the reaction SiN(CH3)2* + H* → HN(CH3)2* + Si* on Si/Ti-terminated C54-TiSi2(131) (axes a < b < c) was studied in harmonic transition-state theory on optB88-vdW//rev-vdW-DF2 (remark: the same calculation in rev-vdW-DF2 missed its lab check on barriers), where its log10 of the forward reaction rate per site in s⁻¹ at unit coverages and 200 °C equals 2.2, its log10 of the forward reaction rate per site in s⁻¹ at unit coverages and 300 °C equals 4.3, its log10 of the forward reaction rate per site in s⁻¹ at unit coverages and 400 °C equals 5.8 and its log10(k_rev/s⁻¹) at 300 °C, per site at unit coverages equals 3.1. The etch step *PtCl + *Cl → PtCl2(g) (the Pt is an adatom, and takes Cl from the terrace) on Pt(111) with 5.6 Cl per nm² on its terrace (1.07 nm² cell) was studied in rev-vdW-DF2//r²SCAN+rVV10 (remark: not checked against measurements; its electronic state is in doubt; the saddle may be that of another motion), where its energy barrier equals 0.09 eV and its E_TS − E_products(ads) equals 0.20 eV. Within r²SCAN+rVV10, an isolated Au atom on TiN(111) precovered with 1 ML of NH at the next-layer N positions (remark: an idealized termination) is found to have a nearest-neighbor H distance at the lowest-energy site of 2.13 Å, a height h at the preferred adsorption site, above the top atom of the clean surface of 1.68 Å, a Bader charge in the ground-state adsorption site of -0.55 e and a size of the adatom's Hirshfeld spin moment at its lowest-energy binding site of 0.00 μB. Within transition-state theory on optB88-vdW//r²SCAN+rVV10, the reaction [CHO2]* + HfCl4 → Cl* + [CHO2]HfCl3 at a full inhibitor layer of HCOOH (bound by HCOOH + NH2* → CHO2* + NH3; 4.3 per nm²) on amorphous Si3N4 surface with 4.3 NH2 nm⁻² and 4.3 NH nm⁻² (10 Pa gas pressure, 1.16 nm² cell) (remark: not checked against measurements; its edge-sharing tetrahedra may be unusually reactive; one patch of a glass that a learned potential made; the slab has a lower form; with estimated vibrations) is found to have a log10 k_fwd (k_fwd in s⁻¹, adsorbed reactant) at 250 °C of -8.5.